monoclinic BiCaClS<sub>2</sub>(100) slab (C2/m), 13.2 Å film by DFT (r2SCAN) => ionization energy 5.6 eV
LaOBr, (101) film, about 14 Å thick, with Sb for the outermost La by hybrid DFT (HSE06) => ionization energy 6.6 eV
Cs2MoOF5, (100) film, about 10 Å thick ({110} on the underlying cubic axes) by hybrid DFT (HSE06) => ionization energy 6.1 eV
SnGe4Se4Te (R3m), (11-20) surface, 4.0 Å film by DFT (PBEsol) => ionization energy 4.9 eV
cubic thorium(IV) sulfide(311) slab (Fm-3m), 11.9 Å film by PBEsol+SOC => ionization energy 5.4 eV
tetragonal ordered Cs<sub>0.8</sub>K<sub>0.2</sub>Au(110) slab (P4/mmm), 11.7 Å film by WC => ionization energy 2.2 eV
PbO2 (C2/m), (001) surface, 8.4 Å film by DFT (PBEsol) => ionization energy 7.5 eV
orthorhombic BeS<sub>2</sub>Zn(010) slab (Pmc2<sub>1</sub>), 18.8 Å film by DFT (LDA) => ionization energy 6.2 eV
BiScTe3 (R3m), sheet, 1 layer by r2SCAN+D3(BJ) (remark: doubtful) => ionization energy 5.4 eV
rhombohedral ordered Ga<sub>1.5</sub>Al<sub>0.5</sub>NP(11-20) slab (R3m), 7.0 Å film by DFT (PBEsol) => ionization energy 5.3 eV
tetragonal La<sub>2</sub>MgO<sub>6</sub>Si(100) slab (I4/m), 10.7 Å film by hybrid DFT (HSE06) => ionization energy 7.0 eV
strontium sulphide, (001)-oriented slab, about 15 Å thick, with Cd for the outermost Sr by DFT (PBEsol) => ionization energy 6.1 eV
BiCuO<sub>3</sub>, (001)-oriented slab, about 13 Å thick (on the ordered crystal's own axes) by HLE16 => ionization energy 6.8 eV
monoclinic Se<sub>3</sub>Sn(100) slab (P2<sub>1</sub>/m), 11.2 Å film by DFT (LDA) => ionization energy 5.0 eV
rhombohedral I<sub>2</sub>Mg<sub>2</sub>Se (R-3m), ultrathin sheet, 3 layers by rMS-RPBEl => ionization energy 6.1 eV
monoclinic Ag<sub>2</sub>BaSe<sub>2</sub>SiTe<sub>2</sub>(100) slab (C2), 11.0 Å film by DFT (r2SCAN) (remark: doubtful: the cells may differ in a second way, such as a distortion that only some of them made, so their differences needn't come from the stated change) => ionization energy 5.1 eV
orthorhombic Hg<sub>2</sub>MgSe<sub>3</sub>(100) slab (Imm2), 10.8 Å film by BEEF-vdW => ionization energy 5.8 eV
TlBr (P63/mmc), (10-10) surface, 11.6 Å film by hybrid DFT (HSE06) => ionization energy 5.5 eV
BeCd2SeTe2 (Imm2), (010) surface, 8.5 Å film by WC => ionization energy 5.0 eV
F<sub>2</sub>O<sub>6</sub>P<sub>2</sub>Zr, neutral oxygen-site vacancy (V<sub>O</sub>) in a sheet, 33-atom cell by hybrid DFT (HSE06) (remark: doubtful) => ionization energy 8.3 eV
Al5P2AsSb2 (Imm2), (100) surface, 8.2 Å film by HISS+SOC => ionization energy 6.0 eV
tetragonal lanthanum tantalate(101) slab (I4<sub>1</sub>/a), 4.9 Å film by DFT (r2SCAN) => ionization energy 7.1 eV
rhombohedral ordered Mg<sub>0.25</sub>Hg<sub>0.75</sub>Se<sub>0.25</sub>Te<sub>0.75</sub>(11-20) slab (R3m), 9.1 Å film by DFT (PBEsol) => ionization energy 5.2 eV
hexagonal Bi<sub>2</sub>O<sub>6</sub>Sr(10-11) slab (P6<sub>3</sub>/mcm), 8.8 Å film by DFT (r2SCAN) => ionization energy 7.6 eV